Relaxed structures from a DFT study of these cases:
- cleavage on the (001) plane of PtSi (Pnma); MnP-type structure, axes b < a < c, cut between atomic planes 0.98 Å apart, with Si outermost on both sides
- the (001) surface of PtSi (Pnma); MnP-type structure, axes b < a < c, cut between atomic planes 0.98 Å apart, with Si outermost on both sides

They can include metastable forms, forms that only their symmetry keeps from distorting, and reference structures, such as a clean host or a free molecule. Many lattices were held, and may come from another functional. Learned potentials proposed many of the starting structures, and made any amorphous part.

A slab (12 Pt and 12 Si atoms), relaxed in r2SCAN with the first 6 atoms held:
24
Lattice="3.6102 0 0 0 5.6121 0 0 0 31.3" pbc="T T F"
Pt 0.903 2.844 13.847
Pt 0.903 0.038 14.515
Si 2.708 3.805 15.178
Si 0.903 1.807 16.161
Pt 2.708 5.574 16.823
Pt 2.708 2.768 17.491
Si 0.903 4.589 6.432
Pt 0.903 2.787 8.031
Pt 0.903 5.545 8.522
Si 2.708 3.925 9.088
Si 0.903 1.713 10.194
Pt 2.708 5.571 10.911
Pt 2.708 2.759 11.518
Si 0.903 4.587 12.19
Si 2.708 1.004 13.177
Si 0.903 4.609 18.161
Si 2.708 1.025 19.148
Pt 0.903 2.853 19.82
Pt 0.903 0.041 20.427
Si 2.708 3.899 21.144
Si 0.903 1.687 22.25
Pt 2.708 0.067 22.817
Pt 2.708 2.825 23.307
Si 2.708 1.023 24.906

A slab (12 Pt and 12 Si atoms), relaxed in r2SCAN with the first 6 atoms held:
24
Lattice="3.6102 0 0 0 5.6121 0 0 0 31" pbc="T T F"
Si 0.903 4.613 13.532
Si 2.708 0.999 14.515
Pt 0.903 2.844 15.178
Pt 0.903 0.038 15.845
Si 2.708 3.805 16.508
Si 0.903 1.807 17.491
Pt 2.708 5.525 6.607
Si 0.903 4.539 7.588
Si 2.708 1.169 8.542
Pt 0.903 2.771 9.159
Pt 0.903 0.001 9.933
Si 2.708 3.842 10.52
Si 0.903 1.825 11.516
Pt 2.708 5.578 12.237
Pt 2.708 2.769 12.866
Pt 2.708 5.575 18.157
Pt 2.708 2.771 18.785
Si 0.903 4.631 19.507
Si 2.708 1.036 20.502
Pt 0.903 2.807 21.09
Pt 0.903 5.577 21.864
Si 2.708 3.975 22.481
Si 0.903 1.733 23.434
Pt 2.708 2.719 24.416

A slab (12 Pt and 12 Si atoms), relaxed in r2SCAN with the first 6 atoms held:
24
Lattice="3.6102 0 0 0 5.6121 0 0 0 29.4" pbc="T T F"
Pt 2.708 5.574 12.864
Pt 2.708 2.768 13.532
Si 0.903 4.613 14.195
Si 2.708 0.999 15.178
Pt 0.903 2.844 15.84
Pt 0.903 0.038 16.508
Si 0.917 1.74 6.218
Pt 2.698 0.007 7.112
Pt 2.732 2.741 7.512
Si 0.902 4.485 8.117
Si 2.705 1.051 9.245
Pt 0.926 2.847 9.895
Pt 0.892 0.043 10.551
Si 2.723 3.826 11.204
Si 0.904 1.805 12.196
Si 2.708 3.809 17.175
Si 0.91 1.789 18.169
Pt 2.701 5.575 18.82
Pt 2.72 2.771 19.476
Si 0.899 4.566 20.126
Si 2.719 1.132 21.254
Pt 0.91 2.876 21.857
Pt 0.917 5.61 22.258
Si 2.712 3.876 23.154

A slab (24 Pt and 24 Si atoms), relaxed in r2SCAN with the first 12 atoms held:
48
Lattice="0 5.6121 0 -7.2203 0 0 0 0 29.4" pbc="T T F"
Pt -4.513 5.574 12.864
Pt -0.903 5.574 12.864
Pt -4.513 2.768 13.532
Pt -0.903 2.768 13.532
Si -6.318 4.613 14.195
Si -2.708 4.613 14.195
Si -4.513 0.999 15.178
Si -0.903 0.999 15.178
Pt -6.318 2.844 15.84
Pt -2.708 2.844 15.84
Pt -6.318 0.038 16.508
Pt -2.708 0.038 16.508
Si -6.318 1.737 6.215
Si -2.708 1.737 6.215
Pt -4.513 0.006 7.112
Pt -0.903 0.006 7.112
Pt -4.513 2.74 7.507
Pt -0.903 2.74 7.507
Si -6.318 4.484 8.116
Si -2.708 4.484 8.116
Si -4.513 1.051 9.244
Si -0.903 1.051 9.244
Pt -6.318 2.846 9.895
Pt -2.708 2.846 9.895
Pt -6.318 0.043 10.551
Pt -2.708 0.043 10.551
Si -4.513 3.826 11.201
Si -0.903 3.826 11.201
Si -6.318 1.805 12.197
Si -2.708 1.805 12.197
Si -4.513 3.807 17.175
Si -0.903 3.807 17.175
Si -6.318 1.786 18.171
Si -2.708 1.786 18.171
Pt -4.513 5.569 18.821
Pt -0.903 5.569 18.821
Pt -4.513 2.766 19.477
Pt -0.903 2.766 19.477
Si -6.318 4.561 20.128
Si -2.708 4.561 20.128
Si -4.513 1.128 21.257
Si -0.903 1.128 21.257
Pt -6.318 2.872 21.865
Pt -2.708 2.872 21.865
Pt -6.318 5.607 22.26
Pt -2.708 5.607 22.26
Si -4.513 3.875 23.157
Si -0.903 3.875 23.157

A slab (24 Pt and 24 Si atoms), relaxed in r2SCAN with the first 12 atoms held:
48
Lattice="0 5.6121 0 -7.2203 0 0 0 0 29.4" pbc="T T F"
Pt -4.513 5.574 12.864
Pt -0.903 5.574 12.864
Pt -4.513 2.768 13.532
Pt -0.903 2.768 13.532
Si -6.318 4.613 14.195
Si -2.708 4.613 14.195
Si -4.513 0.999 15.178
Si -0.903 0.999 15.178
Pt -6.318 2.844 15.84
Pt -2.708 2.844 15.84
Pt -6.318 0.038 16.508
Pt -2.708 0.038 16.508
Si -6.332 1.67 6.089
Si -2.729 1.057 6.291
Pt -4.841 5.571 7.104
Pt -0.606 5.572 7.102
Pt -4.199 2.683 7.527
Pt -1.261 2.683 7.502
Si -6.338 3.762 7.593
Si -2.723 4.583 8.094
Si -4.562 0.993 9.23
Si -0.853 1.011 9.223
Pt -6.323 2.873 9.895
Pt -2.719 2.803 9.978
Pt -2.7 0.01 10.495
Pt -6.319 0.072 10.61
Si -4.542 3.849 11.175
Si -0.885 3.843 11.173
Si -6.318 1.811 12.207
Si -2.708 1.786 12.198
Si -4.512 3.826 17.174
Si -0.902 3.8 17.166
Si -6.342 1.768 18.198
Si -2.684 1.766 18.199
Pt -0.902 5.54 18.762
Pt -4.514 5.603 18.877
Pt -4.513 2.809 19.393
Pt -0.903 2.738 19.478
Si -6.368 4.612 20.147
Si -2.658 4.611 20.145
Si -4.517 1.028 21.278
Si -0.906 1.851 21.783
Pt -5.985 2.929 21.856
Pt -3.047 2.928 21.856
Pt -6.634 0.041 22.272
Pt -2.398 0.04 22.27
Si -4.515 4.555 23.081
Si -0.905 3.943 23.285

A slab (24 Pt and 24 Si atoms), relaxed in r2SCAN with the first 14 atoms held:
48
Lattice="3.6102 -5.6121 0 3.6102 5.6121 0 0 0 30.4" pbc="T T F"
Si 2.709 0.999 13.185
Si 6.32 0.999 13.185
Pt 4.515 -2.768 13.847
Pt 4.515 2.844 13.847
Pt 0.904 0.038 14.515
Pt 4.515 0.038 14.515
Si 2.709 -1.807 15.178
Si 2.709 3.805 15.178
Si 4.515 -3.805 16.161
Si 4.515 1.807 16.161
Pt 2.709 -0.038 16.823
Pt 6.32 -0.038 16.823
Pt 2.709 -2.844 17.491
Pt 2.709 2.768 17.491
Si 0.904 -0.648 6.402
Si 2.629 0.988 7.186
Si 6.4 0.988 7.186
Pt 4.515 2.889 7.812
Pt 4.515 -2.893 8.012
Pt 4.515 0.066 8.507
Pt 0.904 -0.019 8.812
Si 2.737 -1.719 9.092
Si 2.682 3.893 9.092
Si 4.515 1.803 10.11
Si 4.515 -3.746 10.231
Pt 2.727 -0.059 10.932
Pt 6.302 -0.059 10.932
Pt 2.681 -2.857 11.507
Pt 2.738 2.755 11.507
Si 0.904 -1.013 12.203
Si 4.515 -1.008 12.212
Si 4.515 -0.973 18.144
Si 0.904 -1.01 18.194
Si 2.649 1.046 19.19
Si 6.38 1.046 19.19
Pt 4.515 -2.716 19.752
Pt 4.515 2.848 19.882
Pt 4.515 0.087 20.325
Pt 0.904 0.026 20.473
Si 2.761 -1.867 21.178
Si 2.658 3.746 21.178
Si 4.515 1.879 22.375
Pt 3.027 -0.106 22.732
Pt 6.002 -0.106 22.732
Si 0.904 0.791 22.926
Pt 3.04 -2.979 23.222
Pt 2.379 2.633 23.222
Si 4.515 -1.281 24.161
